{"formula": "amorphous InGaZnO4 (cooled at 3 K/ps)", "case": "O atom (bonded to 1 In, 1 Ga and 2 Zn; 2.87 Å from the defect) at an O vacancy holding two H (charge +2; as one H on metal and a hydroxyl; the missing O was bonded to 3 In and 1 Zn; nearest metals In at 2.1 Å, In at 2.1 Å, In at 2.6 Å, Zn at 2.7 Å and Ga at 3.2 Å)", "xc": "DFT (r2SCAN)", "remark": "not checked against measurements; a learned potential made the glass; without the cell's charged background, about 0.2 eV higher per unit of positive charge; with the core hole its sign may differ", "initial-state O 1s binding-energy shift (relative to its element's mean in the defect-free film) [eV]": 0.30, "initial-state O 1s binding-energy shift (relative to the same atom without the defect) [eV]": 0.14}
{"formula": "a-In-Ga-O (cation ratio In:Ga = 1:2)", "case": "O atom (bonded to 3 Ga at 1.83 to 2.06 Å), defect-free quenched configuration #2", "xc": "HSE06 on r2SCAN geometries", "remark": "such values missed their lab check; a learned potential made the glass", "quadrupole coupling C_Q of ¹⁷O [MHz]": 5.26}
{"formula": "V_O near the a-Al2O3/a-SiO2 interface", "case": "2.1 Å from interface 1 on the amorphous Al2O3 side", "xc": "TASK", "remark": "one site in one model; shallow levels aren't counted; a lower structure may be missing", "stable charge with the Fermi level at the VBM of amorphous Al2O3 [e]": 2, "stable charge with the Fermi level at the CBM of amorphous Al2O3 [e]": 0.00}
{"formula": "fcc Cu(111) / ≈5 Å melt-quenched a-TiN / fcc Cu(111)", "case": "lowest total energy of 3 small trial structures, bottom layer first, close-packed directions parallel, both leads aligned with one another", "xc": "DFT (r2SCAN)", "remark": "this method missed its lab check; a learned potential made the glass; the film has reacted with the leads; it has moments that may be an artifact", "rigid work of separation (at the weakest rigid cut) [J/m²]": 1.71, "relaxed work of separation (at the weakest rigid cut) [J/m²]": 1.26, "rigid work of separation (between the lower Cu and the TiN) [J/m²]": 2.68, "rigid work of separation (between the TiN and the upper Cu) [J/m²]": 1.71}
{"formula": "the gas-phase dissociative electron attachment e⁻ + C2HF5 → C2F5 + H⁻", "case": "parent molecule: pentafluoroethane", "xc": "r2SCAN-D4//ωB97X-D3(BJ)", "remark": "not checked against measurements", "thermochemical threshold energy at 0 K [eV]": 3.44}
{"formula": "Cl + Mn system (two neutral atoms in free space)", "case": "CM-frame energies, classical scattering off the repulsive wall of the lowest electronic state found", "xc": "scalar-relativistic PBE0", "remark": "not checked against measurements", "momentum-transfer cross section (at 100 eV) [Å²]": 3.08, "momentum-transfer cross section (at 300 eV) [Å²]": 1.82, "momentum-transfer cross section (at 1000 eV) [Å²]": 0.922, "momentum-transfer cross section (at 3000 eV) [Å²]": 0.428}
{"formula": "chd adsorbed on Al-terminated γ-TiAl(110)", "case": "chd: 1,3-cyclohexadiene", "xc": "optB88-vdW//rev-vdW-DF2", "remark": "the same calculation in rev-vdW-DF2 missed its lab check", "adsorption energy (negative if bound) [eV]": -0.69, "formation energy (against CH4(g) and H2(g)) [eV]": 5.81}
{"formula": "α-cristobalite SiO2(101) with 4.9 F per nm²", "case": "etch step (*O)2SiF2 + HF(g) + NH3(g) → (*O)SiF3 + *OH + NH3(g) (HF breaking the Si-O back bond, with NH3 as the proton's relay; once the site has reacted with 1 HF), 1.63 nm² cell", "xc": "r2SCAN+rVV10", "remark": "the saddle covers only a later part of the step", "Si-F distance at the transition state (a bond that the reaction forms) [Å]": 1.58, "N-H distance at the transition state (a bond that the reaction forms) [Å]": 1.02, "O-H distance at the transition state (a bond that the reaction forms) [Å]": 1.25, "F-H distance at the transition state (a bond that the reaction breaks) [Å]": 3.63, "N-H distance at the transition state (a bond that the reaction breaks) [Å]": 1.25, "Si-O distance at the transition state (a bond that the reaction breaks) [Å]": 2.30}
{"formula": "PtAl2", "sg": "Fm-3m", "case": "fluorite-type structure, in shear on (001) along [100], other stresses relaxed", "xc": "DFT (r2SCAN)", "remark": "this method missed its lab check; in r2SCAN an instability sets in before the peak", "ideal shear strength (first peak of the true stress) [GPa]": 3.46, "ratio of the ideal strength to the shear modulus": 0.069}
{"formula": "cyclo[C(CH2CH3)(SiI3)CHCHCHCH]_ads → cyclo[C(CH2CH3)(SiI2)CHCHCHCH]_ads + I_ads at the Ni/Si-terminated NiSi(111) surface", "xc": "rev-vdW-DF2", "remark": "this method missed its lab check; the barrier may be too low, as DFT didn't follow the whole path", "activation barrier from the adsorbed reactant [eV]": 0.60, "energy of the transition state relative to the gas-phase reactant [eV]": -1.28}
{"formula": "titanium monosilicide", "sg": "Pnma", "case": "C_i defect, most favorable position, C surrounded by 2 Si and 4 Ti atoms, supplied by CH4 decomposition with H2 evolution", "xc": "DFT (r2SCAN)", "remark": "not checked against measurements", "solution energy (without zero-point energy) [eV]": 3.00, "solution energy (with zero-point energy) [eV]": 2.44}
{"formula": "solid Hf2(NMe2)8", "case": "2 formula units per primitive cell of the C2/c molecular crystal", "xc": "PBE0-D4//rev-vdW-DF2", "remark": "the same calculation in rev-vdW-DF2 missed its lab check on differences between like compounds; melting and decomposition are ignored; this method overstates metal-organics' vapor pressures, on average over tenfold; a very soft mode may overstate the entropy and pressure", "log10 of the vapor pressure in Pa (-50 °C)": 2.5, "log10 of the vapor pressure in Pa (0 °C)": 5.8, "log10 of the vapor pressure in Pa (25 °C)": 7.0, "log10 of the vapor pressure in Pa (50 °C)": 8.1, "sublimation temperature at a vapor pressure of 1 Torr [K]": 218}
{"formula": "wurtzite AlN", "sg": "P63mc", "case": "P on Al's site, charge -2, P relaxed off the site, no free-carrier scattering, 1e20 defects/cm³", "xc": "HSE06 (partly with r2SCAN force constants) + T-matrix and Boltzmann transport", "remark": "the same calculation in r2SCAN missed its lab check on dopants that give free carriers", "mean phonon-defect scattering rate from the mass change alone (2 THz) [ns⁻¹]": 0.0026, "mean phonon-defect scattering rate from the mass change alone (3 THz) [ns⁻¹]": 0.014, "mean phonon-defect scattering rate from the mass change alone (4 THz) [ns⁻¹]": 0.049, "mean phonon-defect scattering rate from the mass change alone (6 THz) [ns⁻¹]": 0.38, "mean phonon-defect scattering rate from the mass change alone (8 THz) [ns⁻¹]": 2.4, "mean phonon-defect scattering rate from the mass change alone (12 THz) [ns⁻¹]": 2.9}
{"formula": "Mo + Ag system (two neutral atoms in free space)", "case": "zero of energy at infinitely separated atoms, lowest electronic state obtained", "xc": "scalar-relativistic r2SCAN", "remark": "not checked against measurements", "interaction energy (2.2 Å apart) [eV]": -0.177, "interaction energy (2.4 Å apart) [eV]": -0.980}
{"formula": "a-Ga-Zn-O (cation ratio Ga:Zn = 1:1)", "case": "Ga atom (neighbours O at 1.79, 1.83 and 1.86 Å; nearest metal Zn at 2.78 Å; 1.91 Å from the defect) with the most spin in its sphere at an O vacancy (charge +1; the missing O was bonded to 1 Ga and 2 Zn; nearest metals Zn at 1.7 Å, Ga at 1.9 Å, Zn at 2.1 Å, Ga at 3.1 Å and Ga at 3.4 Å)", "xc": "LAK on r2SCAN geometries", "remark": "not checked against measurements; a learned potential made the glass; the isotropic part lacks core polarization; this form is never the stable one in HSE06", "isotropic ⁶⁹Ga hyperfine coupling [MHz]": 1081, "principal ⁶⁹Ga hyperfine value (smallest in size) [MHz]": 1013, "principal ⁶⁹Ga hyperfine value (middle in size) [MHz]": 1013, "principal ⁶⁹Ga hyperfine value (largest in size) [MHz]": 1218}
{"formula": "Rh(CH3CH(CH2)CH3)F2(ad) → RhF2(ad) + CH3CH(CH2)CH3(ad) on RhAl(110) (Al/Rh termination)", "xc": "RPBE//rev-vdW-DF2", "remark": "no saddle, as the path falls straight to the products", "energy of the proposed path's top above the adsorbed reactant [eV]": 1.38}
{"formula": "aqueous Si-N acid hydrolysis of Si(NHSiH3)F2-NHSiH3 (SiN cluster model) with H3O⁺", "case": "associative pathway, 3 additional explicit waters, etchant concentration 1 mol/L", "xc": "r2SCAN-D4/SMD//B3LYP-D4", "remark": "this method missed its lab check; ωB97M-V's Si-N barriers are far below those from measured etch rates", "Gibbs energy barrier at 25 °C (largest rise from the reactants or any minimum reached first) [kJ/mol]": 58.1, "log10 of the Eyring rate per bond in s⁻¹ (25 °C, 1 mol/L of etchant)": 2.6}
{"formula": "one Hf atom on free-standing graphene with a four-atom vacancy (one C plus its three nearest neighbours removed) whose 6 rim atoms each carry one H", "xc": "r2SCAN+rVV10", "remark": "not checked against measurements; assumes that the spin changes freely; leaving the opening costs more", "barrier to pass through the sheet from where it lands [eV]": 0.18}
{"formula": "an adlayer of NH2 on Rh(211)", "case": "1.07 nm² cell", "xc": "optB88-vdW//rev-vdW-DF2", "remark": "the surface itself rearranges", "mean formation energy per adsorbate (15.0 per nm², against NH3(g) and H2(g)) [eV]": 0.11}
{"formula": "a Si dangling bond (backed by one Ge, one O and one Si) near the interface of HfO2/SiO2 on Si0.75Ge0.25(001) strained to Si", "case": "0.6 Å into the Si0.75Ge0.25 from interface 1, the upper (001) face of Si0.75Ge0.25 against SiO2, total charge 0, reaction: Si• + H2 → Si-H + H", "xc": "LC-ωPBE", "remark": "one path at one site in one model; the released atom ends up bonded, not free; the same calculation in HSE06 missed its lab check", "forward barrier [eV]": 1.15, "reverse barrier [eV]": 1.13, "reaction energy (final less initial state) [eV]": 0.02}
{"formula": "heterogeneous reaction Mo(C6H6)2(gas) + 6 H2(gas) → Mo(solid) + 6 C2H4(gas)", "xc": "ωB97M(2) with measured sublimation enthalpies", "remark": "the same calculation in ωB97M-V missed its lab check", "reaction enthalpy at 298 K [eV]": 0.29}
{"formula": "tungsten disilicide", "sg": "I4/mmm", "case": "O atoms dispersed at random in the lattice interstices, c = 12.2/100 per lattice site, no phonons, direction-averaged", "xc": "PBEsol + Kubo-Greenwood", "remark": "not checked against measurements; the true value may be far higher, owing to localization; the host has few or slow carriers, so it may be off severalfold", "residual resistivity [μΩ cm]": 674, "residual resistivity per defect concentration [μΩ cm per % of sites]": 55}
{"formula": "gas-phase reaction PH2(vinyl) → PH2 + vinyl", "xc": "PBE0-D3(BJ)", "remark": "not checked against measurements", "bond dissociation enthalpy at 298 K [kJ/mol]": 332.3, "reaction entropy at 298 K and 1 bar [J/(mol K)]": 166}
{"formula": "polar o-phase (Pca21) Hf0.5Zr0.5O2 (001) film with 6 layers of metal ions and vacuum on both sides", "case": "polar axis along c, alternating Hf/Zr layers, substitution of 2 Cl for one O, 1 per face per 26 Å² cell, face polarity labels taken from the as-cut slab", "xc": "one-shot HSE06 on r2SCAN+rVV10 orbitals and geometries", "remark": "not checked against measurements; the film left that phase as it relaxed, and what it became depends on the search; rough, as the bare film leaves this phase", "energy change from the bare film (per O replaced by 2 Cl, taking up HCl and giving off H2O, negative if favorable) [eV]": -0.724}